DFT results

[r2SCAN+U] ZnNiGeO4 in P4122, No. 91: Zn root mean square displacement (1D RMSD) at 0 K = 0.040 Å, Ni root mean square displacement (1D RMSD) at 0 K = 0.037 Å, Ge root mean square displacement (1D RMSD) at 0 K = 0.033 Å, O root mean square displacement (1D RMSD) at 0 K = 0.050 Å
[r2SCAN] Li2IrSi3 in P63/mmc, No. 194: plasma frequency = 4.2 eV, rms Fermi velocity = 0.63 ×10⁶ m/s, electron–phonon coupling-weighted log-average phonon energy ħω_log = 24 meV, λ-weighted rms phonon frequency √⟨ω²⟩ = 30 meV, λ⟨(ħω)²⟩ = 490 meV², phonon energy at which the cumulative electron-phonon coupling λ(ω) reaches half its total = 26 meV
[HSE06 + spin-orbit coupling] Ba3ThSe7 in Imm2, No. 44, n-type carriers: thermoelectric power at 900 K and a carrier density of 1e+18 cm⁻³ = -632 μV/K, thermoelectric power at 900 K and a carrier density of 1e+19 cm⁻³ = -433 μV/K, thermoelectric power at 900 K and a carrier density of 1e+20 cm⁻³ = -236 μV/K, thermoelectric power at 900 K and a carrier density of 1e+21 cm⁻³ = -46 μV/K
[r2SCAN+U and HSE06] Ba2Co(SeO3)2Cl2 in Pnnm, No. 58: high-frequency relative permittivity = 3.28, ionic contribution to the dielectric constant = 6.19, refractive index n = 1.81, n_max − n_min = 0.078, sub-gap reflectivity R = 0.083, αe = 23.9 Å³ per formula unit
[r2SCAN] Y2Pd2O7 in Fd-3m, No. 227, at 300 K: phonon thermal conductivity = 15 W/(m·K), κL (isotopically pure) = 15 W/(m·K), lattice thermal conductivity of a polycrystal with 100 nm grains = 6.5 W/(m·K), lattice thermal diffusivity αL = 5.6 mm²/s, ρc_v = 2.62 MJ/(m³ K), anharmonic phonon linewidth as a percentage of phonon frequency (weighted by heat capacity) = 1.5
[r2SCAN] Mg2SnSiN4 in I-42m, No. 121: C11 = 228 GPa, C12 = 153 GPa, C13 = 119 GPa, C33 = 244 GPa, C44 = 118 GPa, C66 = 147 GPa
[r2SCAN] Y6MnSi2S14 in P3, No. 143: nearest-neighbour bond length d(Si–S) = 2.09 Å, nearest-neighbour bond length d(Mn–S) = 2.55 Å, nearest-neighbour bond length d(Y–S) = 2.74 Å
[r2SCAN] CrTiVSe4 in Cm, at 600 K: phonon thermal conductivity = 3.0 W/(m·K), κL (isotopically pure) = 3.0 W/(m·K), lattice thermal conductivity of a polycrystal with 100 nm grains = 2.4 W/(m·K), lattice thermal diffusivity αL = 1.5 mm²/s, ρc_v = 2.04 MJ/(m³ K), anharmonic phonon linewidth as a percentage of phonon frequency (weighted by heat capacity) = 2.1
[HSE06 + spin-orbit coupling] Ba2CaC6O6N6 in R-3, No. 148, n-type carriers: thermoelectric power at 900 K and a carrier density of 1e+18 cm⁻³ = -824 μV/K, thermoelectric power at 900 K and a carrier density of 1e+19 cm⁻³ = -626 μV/K, thermoelectric power at 900 K and a carrier density of 1e+20 cm⁻³ = -428 μV/K, thermoelectric power at 900 K and a carrier density of 1e+21 cm⁻³ = -229 μV/K
[r2SCAN+rVV10] MgHgSe2 in Pmn21: V/N = 27.4 Å^3/atom
[r2SCAN] CeOsSi in P4/nmm: mean on-site interatomic force constant (IFC) for Ce = 95 N/m, mean on-site interatomic force constant (IFC) for Os = 254 N/m, mean on-site interatomic force constant (IFC) for Si = 182 N/m
[r2SCAN + spin-orbit coupling] arsenopyrite-type rhodium diantimonide, n-type carriers (remark: The undoped crystal's own electrons and holes change the coefficient by 10 μV/K or more up to 10¹⁹ per cm³ at 300 K, up to 10²⁰ at 600 K and up to 10²⁰ at 900 K, and the second set's often at heavier doping and lower temperature too. Those values hang on the gap, and on giving electrons and holes the same relaxation time. HSE06 gives these bands a gap of 0.14 eV): thermoelectric power at 300 K and a carrier density of 1e+18 cm⁻³ = -36 μV/K, thermoelectric power at 300 K and a carrier density of 1e+19 cm⁻³ = -226 μV/K, thermoelectric power at 300 K and a carrier density of 1e+20 cm⁻³ = -173 μV/K, thermoelectric power at 300 K and a carrier density of 1e+21 cm⁻³ = -76 μV/K